K3NaCaAs2 [P-4m2] | HSE06 | calculated lowest direct bandgap: 1.41 eV
monoclinic sodium copper oxide (NaCuO2) [No. 12] | DD-r²SCANH with spin-orbit coupling | difference between the lowest direct and fundamental band gaps (E_dir − Eg) in DD-r2SCANH: 0.41 eV